Calculated properties

r²SCAN+rVV10 predicts that MgGeSe3 (space group P2_1/m, monoclinic) has a layer thickness between outermost atomic planes of 8.10 angstrom, a relaxation strain of the exfoliated layer of -0.2 %, a basal spacing of the crystal of 10.78 angstrom and a closest interlayer contact distance of 3.57 angstrom. r²SCAN+rVV10 gives tin(II) monofluorophosphate (SnPO3F) (space group P2_1/c, monoclinic) a layer thickness between outermost atomic planes of 4.70 angstrom, a basal spacing of the crystal of 6.22 angstrom and a closest interlayer contact distance of 2.66 angstrom. r²SCAN+rVV10 gives Nb3TeBr3Cl4 (space group P3m1, trigonal) a layer thickness between outermost atomic planes of 3.69 angstrom, a relaxation strain of the exfoliated layer of 0.2 %, a basal spacing of the crystal of 6.59 angstrom and a closest interlayer contact distance of 3.57 angstrom. r²SCAN+rVV10 gives gallium(III) sulfide (Ga2S3) (space group Cmc2_1, orthorhombic) a layer thickness between outermost atomic planes of 6.79 angstrom, a basal spacing of the crystal of 9.29 angstrom and a closest interlayer contact distance of 3.74 angstrom. r²SCAN+rVV10 predicts that C4H4CuN3O3 (space group Pnma, orthorhombic) has a layer thickness between outermost atomic planes of 5.49 angstrom, a basal spacing of the crystal of 5.70 angstrom and a closest interlayer contact distance of 2.59 angstrom. r²SCAN+rVV10 gives Sr3CaI8 (space group R-3m, rhombohedral) a layer thickness between outermost atomic planes of 3.68 angstrom, a relaxation strain of the exfoliated layer of -0.3 %, a basal spacing of the crystal of 6.97 angstrom and a closest interlayer contact distance of 4.27 angstrom. r²SCAN+rVV10 predicts that GeSiS3 (space group P2_1/c, monoclinic) has a layer thickness between outermost atomic planes of 6.84 angstrom, a basal spacing of the crystal of 6.74 angstrom and a closest interlayer contact distance of 3.63 angstrom. r²SCAN+rVV10 gives PS2 (space group C2, monoclinic) a layer thickness between outermost atomic planes of 2.57 angstrom, a basal spacing of the crystal of 4.76 angstrom and a closest interlayer contact distance of 3.29 angstrom. r²SCAN+rVV10 gives copper ditelluride (CuTe2) (space group P-3m1, trigonal) a layer thickness between outermost atomic planes of 3.31 angstrom, a relaxation strain of the exfoliated layer of -10 %, a basal spacing of the crystal of 5.09 angstrom and a closest interlayer contact distance of 3.26 angstrom. r²SCAN+rVV10 predicts that vanadium ditelluride (VTe2) (space group C2/m, monoclinic) has a layer thickness between outermost atomic planes of 3.70 angstrom, a basal spacing of the crystal of 6.44 angstrom and a closest interlayer contact distance of 3.76 angstrom. r²SCAN+rVV10 predicts that As2SeS2 (space group P2_1/c, monoclinic) has a layer thickness between outermost atomic planes of 3.46 angstrom, a basal spacing of the crystal of 4.28 angstrom and a closest interlayer contact distance of 3.45 angstrom. r²SCAN+rVV10 predicts that Ta2PtS7 (space group C2/m) has a layer thickness between outermost atomic planes of 5.51 angstrom, a basal spacing of the crystal of 6.35 angstrom and a closest interlayer contact distance of 3.39 angstrom.